Cd2SSe (space group Cm), -0.5% biaxial strain in the (100) plane by MACE-MPA-0+D3(BJ) (machine-learned potential) -> volume 27.0 Å³/atom